ZnEt2 adsorbed on AlN(0001), with OH on three in four of the top Al atoms and H2O on the rest, coverage 1.00 per nm², intact; ωB97M-V//r²SCAN+rVV10 (remark: not checked against measurements; the slab has an unscreened polarization field; the surface is metastable, as it has a lower form); adsorption energy (negative if bound) -0.72 eV
an O vacancy in amorphous In-Ga-Sn-Zn oxide (In:Ga:Sn:Zn = 2:1:1:2), mean over sites; HISS + transition-state theory with r²SCAN prefactors (remark: a learned potential made the glass; not checked against measurements; leaves out hops that are too fast for the theory, which lowers the mean); log10 of the lowest-barrier hop's rate per second (charge +2, the vacancy moves, at 100 °C) 4.2; log10 of the lowest-barrier hop's rate per second (charge +2, the vacancy moves, at 250 °C) 6.7; log10 of the lowest-barrier hop's rate per second (charge +2, the vacancy moves, at 400 °C) 8.0
β-ZrF4(100) with one added ZrF4 unit, reaction Zr(THF)* + 4 F* → ZrF4(THF)(g) at the added Zr atom (originally bonded to 6 F), A = 1.54 nm² per surface cell; rev-vdW-DF2//r²SCAN+rVV10 (remark: not checked against measurements); desorption energy of the etch product 1.80 eV
Al(CH2CHCH2)(N(CH3)2)2* on Al-terminated Ni2Al3(10-11); detailed balance with unit sticking on optB88-vdW//rev-vdW-DF2 (remark: the same calculation in rev-vdW-DF2 missed its lab check on binding energies); log10 of the desorption rate constant in s⁻¹ (200 °C) -14.5; log10 of the desorption rate constant in s⁻¹ (300 °C) -8.1; log10 of the desorption rate constant in s⁻¹ (400 °C) -3.7
the aqueous equilibrium [La(C4H5O6)(H2O)8]²⁺ ⇌ [La(C4H4O6)(H2O)7]⁺ + H2O + H⁺, ligand, in any protonation state: L-tartrate; ωB97M-V/SMD//B3LYP-D4 with 12 explicit outer waters (remark: this method missed its lab check; the method's mean absolute error on like measurements is 1.6 log units); pKa at 25 °C 2.0; standard Gibbs energy of reaction at 25 °C 11.4 kJ/mol
gas-phase ligand exchange Rh(hfac)(CO)2 + SiH3N(CH3)2 → Rh(N(CH3)2)(CO)2 + SiH3OC(CF3)(CHC(CF3)(O)), hfac: hexafluoroacetylacetonate; collision-limit rate theory on PW6B95-D3(BJ)//ωB97X-D3(BJ) (remark: not checked against measurements; no saddle was found, and the real rate may be far lower); log10 of an upper bound on the rate constant in cm³ molecule⁻¹ s⁻¹ (100 °C, high-pressure limit) -28.4; log10 of an upper bound on the rate constant in cm³ molecule⁻¹ s⁻¹ (200 °C, high-pressure limit) -24.1; log10 of an upper bound on the rate constant in cm³ molecule⁻¹ s⁻¹ (300 °C, high-pressure limit) -21.4; log10 of an upper bound on the rate constant in cm³ molecule⁻¹ s⁻¹ (400 °C, high-pressure limit) -19.4
glassy Hf2Si2O5N2, reaction Si-O + HBr → Si-Br + H-O of one molecule with one Si-O bond, one site picked for a low-lying TS, d(Si–O) = 1.61 Å, ∠Si–O–Si = 176°, attacked Si bound to 3 O + 1 N, leaving O to 2 Si; PBE0-D3(BJ) on r²SCAN+rVV10 geometries (remark: a learned potential made the glass; the attacked bond doesn't fully break); calculated gap of the cell at Γ (at the transition state) 4.98 eV; calculated gap of the cell at Γ (in the product) 5.01 eV
Bi3SbTe6 (space group R-3m, rhombohedral), interstitial sodium, alloy with ordered site occupancies; HSE; distance from the Na atom to its nearest neighbour, Te (charge +1) 3.02 Å
non-crystalline Ta2O5 carrying 4.7 OH per nm² of surface, Cl atom (bonded to Mo; accepting an H bond from O; Cl-Mo 2.36 Å) of intact adsorbed MoO2Cl2, adsorbed at an areal density of 0.79/nm²; r²SCAN on r²SCAN+rVV10 geometries (remark: one small patch, and a learned potential made the glass; the surface is metastable, as it has a lower form); Bader charge of Cl (ground state) -0.54 e; Bader charge of Cl (with the core hole, counting its charge) 0.09 e; adsorbate's gain of Bader electrons with the core hole (which overstates the charge transfer) 0.23
CH3CH2OH on F/Rh(111) at an F precoverage of 9.9 atoms/nm², lateral cell area: 1.01 nm²; r²SCAN+rVV10//rev-vdW-DF2 (remark: the same calculation in rev-vdW-DF2 missed its lab check on clean surfaces; the slab's lower magnetic state isn't used); adsorption energy (negative if bound) -1.82 eV; change in adsorption energy from the clean surface (positive if weaker) -0.87 eV
α-quartz SiO2 (space group P3221), F on O's site next to S on O's site, net spin 1 μB at charge 0 and 0 μB at charge -1, in a metastable form at charge 0; HSE (remark: it has rearranged away from the named sites; one charge is never the lowest (negative U); one vibration describes it poorly; such barriers missed their lab check, and real ones can be far lower); classical capture barrier from the configuration-coordinate curves (electron capture at charge 0) 0.01 eV; Marcus capture barrier (electron capture at charge 0) 0.08 eV
aqueous silicon oxynitride etch step in which water breaks the Si-N bond of the model cluster Si(OSiH3)2(NH2)-NHSiH3 with the help of NH3, 3 additional explicit H₂O, etchant at 1 mol L⁻¹, associative reaction path; ωB97M-V/SMD//B3LYP-D4 (remark: this method missed its lab check); Gibbs energy of the reactant complex relative to the separated reactants (25 °C) 28.9 kJ/mol; Gibbs energy of the first transition state relative to the separated reactants (Si-O forms and H transfer, 25 °C) 49.5 kJ/mol; Gibbs energy of the first intermediate relative to the separated reactants (adduct, 25 °C) 42.6 kJ/mol; Gibbs energy of the second transition state relative to the separated reactants (H transfer, 25 °C) 49.1 kJ/mol; Gibbs energy of the second intermediate relative to the separated reactants (adduct, 25 °C) -1.3 kJ/mol; Gibbs energy of the third intermediate relative to the separated reactants (adduct, 25 °C) 18.5 kJ/mol
the reaction Al(C2H5)(acac)* → Al(acac)* + C2H5* on Al/Cu-terminated θ-CuAl2(101), acac: acetylacetonate; harmonic transition-state theory on rev-vdW-DF2 (remark: this method missed its lab check on barriers); log10 of the forward rate constant in s⁻¹ (200 °C) 3.5; log10 of the forward rate constant in s⁻¹ (300 °C) 5.1; log10 of the forward rate constant in s⁻¹ (400 °C) 6.3; log10 of the backward rate constant in s⁻¹ (300 °C, per site at unit coverages) 10.1
the aqueous cleavage of the Si-Si bond of SiHF-Si on an edge of a ten-atom cage cut from silicon and capped with H, as on a (100) face (a cluster model of silicon) by F⁻ with NH4⁺, 3 further explicit waters, etchant at 1 mol/L, its parts already together, associative path; ωB97M-V/SMD//B3LYP-D4 (remark: this method missed its lab check); electronic energy of the reactant complex relative to the separated reactants -53.3 kJ/mol; electronic energy of the first intermediate relative to the separated reactants (adduct) -67.1 kJ/mol; electronic energy of the second intermediate relative to the separated reactants (with the bond broken and a new group on the center) -14.8 kJ/mol; electronic energy of the third transition state relative to the separated reactants (Si-O forms) -15.2 kJ/mol; electronic energy of the third intermediate relative to the separated reactants (with the bond broken and a new group on the center) -16.5 kJ/mol; electronic energy of the fourth transition state relative to the separated reactants (H transfer) -1.0 kJ/mol
wurtzite GaN (space group P63mc), Be on Ga's site next to Zn on Ga's site, in its lowest form at each charge; HSE (remark: the pair may not be bound; not checked against measurements); change in formation energy at a hydrostatic volume change of -1.5% (charge -2, Fermi level at the valence band top) -85 meV; change in formation energy at a hydrostatic volume change of +1.5% (charge -2, Fermi level at the valence band top) 73 meV; change in formation energy at -2% biaxial strain in the (001) plane (charge -2, Fermi level at the valence band top) -325 meV; change in formation energy at +2% biaxial strain in the (001) plane (charge -2, Fermi level at the valence band top) -41 meV; change in formation energy at -1% strain under uniaxial stress along [100] in the most favourable orientation (charge -2, Fermi level at the valence band top) -129 meV; change in formation energy at +1% strain under uniaxial stress along [100] in the most favourable orientation (charge -2, Fermi level at the valence band top) -32 meV
wurtzite ZnO (space group P6_3mc, hexagonal), silver substitutional on zinc complexed with a nitrogen substitutional on oxygen, charge -1, spin 1/2, about C3v symmetry, nucleus: O with 3 Zn at 1.92 to 1.93 Å and 1 Ag at 2.25 Å, 3.59 Å from the atom with the most spin, mean of 3 alike; r²SCAN on HSE06 geometries (remark: in a test radical the isotropic part was over 25% off the all-electron value); isotropic ¹⁷O hyperfine coupling a -9.34 MHz; axial ¹⁷O hyperfine coupling b (A∥ = a + 2b) -5.74 MHz
monoclinic HfO2 (space group P21/c), F on O's site next to La on Hf's site, in its lowest form at each charge; DD-r²SCAN (remark: its two charges lie on unlike sites or axes; not checked against measurements); transition level above valence band (+1/0) 0.99 eV; pressure coefficient of the transition level's height above the valence band (+1/0) 10 meV/GPa; pressure coefficient of the transition level's depth below the conduction band (+1/0) -2 meV/GPa
clean (001) face of TiSi2 in the C54 structure, surface Ti atom (bonded to 8 Si, and to Cl of the adsorbate; 0.1 Å above the adsorbate-free surface's top heavy atom; one of 2 alike) beside reacted SiCl2 (split into Si (on Si and Ti) and 2 × Cl (on Ti)), adsorbed at an areal density of 0.64/nm²; r²SCAN on r²SCAN+rVV10 geometries (remark: the thin slab distorts; the surface is metastable, as it has a lower form; other products may be lower); Bader charge of Ti (ground state) 1.39 e; Bader charge of Ti (with the core hole, counting its charge) 0.99 e; range of the initial-state Ti 2p3/2 shifts over the like atoms (highest less lowest) 0.11 eV
amorphous InZnO_x (In/Zn = 1/5), Zn atom (bonded to 4 O; to 5 O without the defect; 2.29 Å from the defect) at interstitial H (charge -1; as a hydroxyl; nearest metals Zn at 2.3 Å, Zn at 2.3 Å, Zn at 2.5 Å, Zn at 2.5 Å and In at 2.6 Å); LAK on r²SCAN geometries (remark: such values missed their lab check; a learned potential made the glass; it may ionize in a larger cell; metals trap two of the electrons, and in HSE06 such forms are almost never as stable as charge +1; the sign means little, as η is near 1); quadrupole coupling C_Q of ⁶⁷Zn -21.4 MHz
Al(C2H5)Cl2* dissociation to Al(C2H5)Cl* + Cl* on the RuAl(110) surface exposing both Al and Ru; optB88-vdW//rev-vdW-DF2 (remark: this method puts whole depositions too far uphill); reaction energy (each species adsorbed separately) 0.16 eV
HfO2/SiO2 (IL)/Si(001), O atom (bonded to 1 B at 1.36 Å and 1 Si at 1.67 Å with an angle of 136°; bonded to the added B; 0.3 Å into the Si from the Si/SiO2 interface at the channel's upper face) at a Si dangling bond (backed by two Si and one O) with B in place of the Si (charge 0; 1.0 Å into the Si from the Si/SiO2 interface at the channel's upper face) in a stack; PBEsol ΔSCF on HSE06 geometries (remark: atoms' shifts narrowly missed their lab check; one small model of the interface; includes this model's interface dipole); core-level O 1s binding-energy shift (relative to the mean line inside the amorphous SiO2 on the channel's upper face without the defect) -0.61 eV; initial-state part of the O 1s shift (relative to the mean line inside the amorphous SiO2 on the channel's upper face without the defect) 0.53 eV; final-state (screening) part of the O 1s shift (relative to the mean line inside the amorphous SiO2 on the channel's upper face without the defect) -1.14 eV
reaction Si3H8* → SiH3SiHSiH3* + H* on Si-terminated CoSi2(111) precovered with 4.0 (Cp) per nm², lateral cell area: 1.49 nm²; RPBE//rev-vdW-DF2 (remark: the layer has a lower arrangement that the search missed; the barrier may be too high, as the path starts above the reactants' lowest state); energy of the transition state relative to the gas-phase reactant 2.37 eV
Ge(001)–GeO2 interface, Ge atom (bonded to 1 O at 1.79 Å and 3 Ge at 2.47 to 2.51 Å; 1.5 Å from the defect's centre; 0.9 Å into the amorphous GeO2 from the interface) at an O vacancy (charge 0; 1.5 Å into the amorphous GeO2 from the interface) in a stack; PBEsol ΔSCF on HSE06 geometries (remark: atoms' shifts narrowly missed their lab check; one small model of the interface); core-level Ge 2p binding-energy shift (relative to the same atom without the defect) -0.14 eV; initial-state part of the Ge 2p shift (relative to the same atom without the defect) 0.15 eV; final-state (screening) part of the Ge 2p shift (relative to the same atom without the defect) -0.29 eV
otherwise bare InAs(110), reaction In(CH3)2* → InCH3* + CH3* (decomposition of an adsorbed fragment; the group's CH3 moves to a surface In atom that is three or more bonds from its site, and its In atom bonds to a surface In atom that is bonded to its site) at two bonded surface atoms (In-CH3 and As-In(CH3)2), lateral cell area of 1.57 nm²; ωB97M-V//r²SCAN+rVV10 (remark: not checked against measurements); reaction energy 0.59 eV; reaction energy (to the product, at the best site found) 0.32 eV
TiRu (space group Pm-3m, cubic), rhodium diffusion via vacancies, substituting for Ru, as a complex with a vacant Ru site; PBEsol on r²SCAN geometries (remark: not checked against measurements); solute-vacancy binding energy (positive if they attract) 0.08 eV
MgZnO2 (space group Pmc21), B on Zn's site, an ordered alloy; r²SCAN with HSE06 band edges + a hydrogenic model with r²SCAN's band mass (remark: the host's gap may be too narrow; this method missed its lab check); transition level above valence band (+1/0) 3.78 eV; transition level below conduction band (+1/0) 0.08 eV
Be (space group P6_3/mmc, hexagonal), [10-10] tensile deformation with full transverse and shear relaxation; RPBE; true tensile stress (at 1% tensile strain) 2.87 GPa; true tensile stress (at 2.5% tensile strain) 6.96 GPa; true tensile stress (at 5% tensile strain) 13.1 GPa; true tensile stress (at 7.5% tensile strain) 18.4 GPa; true tensile stress (at 10% tensile strain) 22.8 GPa; true tensile stress (at 12.5% tensile strain) 26.0 GPa
initially bare Cu(110), then modified (added Cl: 16.7 per nm²), recoil ejection of Cl from the surface, kick along the outward normal to the Cl atom, which has 2 Cl-Cu bonds to the surface and lies 2.61 Å below the highest atom, 0.72 nm² cell at 0 K; r²SCAN (remark: this method missed its lab check on differences between elements' cohesive energies); frozen-atom removal energy (to take neutral Cl far away with every atom frozen) 4.48 eV
C diffusion along the Cu(111)/Ti-terminated TiN(111) coincidence interface, coincidence-site match of 4:3 surface cells, θ = 30°, TiN strain -2.4%, -2.4%; RPBE (remark: the same calculation in r2SCAN missed its lab check; an idealized interface); energy of the substitutional C above the most stable state of C there 1.04 eV; energy of the interstitial C above the most stable state of C there 0.00 eV
amorphous Ga-Zn oxide (Ga:Zn = 1:2), O atom (bonded to 1 Ga and 2 Zn; 2.62 Å from the defect) at an O vacancy holding two H (charge 0; as two H on metals; the missing O was bonded to 1 Ga and 3 Zn; nearest metals Ga at 1.7 Å, Zn at 2.2 Å, Zn at 2.4 Å, Zn at 2.5 Å and Zn at 3.3 Å); r²SCAN (remark: such values missed their lab check; a learned potential made the glass; includes a lasting rearrangement of the glass); quadrupole coupling C_Q of ¹⁷O 5.05 MHz; field-gradient asymmetry η 0.19
the gas-phase ligand exchange Sc(N(CH3)2)3 + AlCl3 → Sc(N(CH3)2)2Cl + Al(N(CH3)2)Cl2; r²SCAN-D4//ωB97X-D3(BJ) (remark: not checked against measurements); reaction enthalpy at 298 K -77.7 kJ/mol
H2F3⁻-induced splitting of Si(OH)F2-OSi(OH)3 (SiO2 model cluster) at its Si–O bond under aqueous conditions, 3 additional explicit H₂O, etchant at 1 mol L⁻¹, associative reaction path; r²SCAN-D4/SMD//B3LYP-D4 (remark: this method missed its lab check; the change with temperature is unreliable); log10 of the Eyring rate per bond in s⁻¹ (80 °C, 1 mol/L of etchant) 9.1